DFT (PBEsol) run on Ga₄PAsSb₂ (P3m1, #156), in the In₄PAsSb₂ lattice (remark: doubtful) finished: single-crystal elastic constant C44 = 22.89 GPa, Poisson's ratio from the Hill-averaged bulk and shear moduli = 0.053, longitudinal sound velocity vl (polycrystalline) = 3.383 km/s, polycrystalline transverse sound velocity = 2.325 km/s, Debye temperature from elastic constants = 240.8 K
DFT (PBEsol) run on Ru₃Rh (P6̄m2, #187) finished: direction-averaged ρλ = 5.455 10⁻¹⁶ Ω m², ρ0λ along c = 7.240 10⁻¹⁶ Ω m²
PET-OMAD-S (machine-learned potential) run on WNi₂Al (Fm3̄m, #225), 8 GPa (remark: without LO-TO splitting) finished: highest Γ-point phonon frequency = 324 cm^-1
r2SCAN meta-GGA run on Sr₂ZrTiO₆ (I4/m, #87) finished: calculated direct gap Eg,dir = 3.234 eV
r2SCAN meta-GGA run on GaSbSeTe2, sheet, on the lattice of InSbSeTe2 (remark: doubtful) finished: electron affinity χ = 4.7 eV
DFT-LDA run on PtSi₅C₅Sn (P3m1, #156) finished: DOS near EF (about ±0.4 eV) = 0.119 states/eV per atom
DFT (PBEsol) run on CoNi₂Al₃ (P4/mmm, #123) finished: DOS near EF (about ±0.4 eV) = 0.488 states/eV per atom, near-EF spin polarization = 5.79 %, largest local magnetic moment (spin contribution) = 0.330 μB
EAM (force field) run on WMo4 (I4/m), +1.5% biaxial strain in the (100) plane finished: V/N = 16 Å^3/atom